Task: estimate the PBEsol result for Na3AgH4O4 [Cm] (-2.25% uniaxial strain along [010]).
Answer: calculated energy gap 1.00 eV

Task: estimate the HSE06@PBE result for MgZnO2 [Pm].
Answer: calculated energy gap 3.48 eV
Experimentally, Mg0.5Zn0.5O (alloy) has a band gap of 4.5 eV (film).

Task: estimate the LDA result for Pt3Ni4Ge3Si [P3m1].
Answer: calculated energy gap 0.00 eV

Q: What does AM05 give for SnGe3SeTe3 [Cm] (+2% biaxial strain in the (001) plane)?
A: The calculated energy gap is 0.49 eV.

Q: What does r2SCAN give for HfSi5C5Sn [P3m1] (at 15 GPa)?
A: The calculated energy gap is 0.00 eV.

Q: What does PBEsol give for Sr2TiZrO6 [P4/mmm] (at 4 GPa)?
A: The calculated energy gap is 2.44 eV.

Task: estimate the HSE06 result for thiospinel magnesium thiochromite (at 5 GPa).
Answer: calculated energy gap 1.94 eV

Task: estimate the r²SCANh result for SnGeSi6 [P-42m].
Answer: calculated energy gap 0.76 eV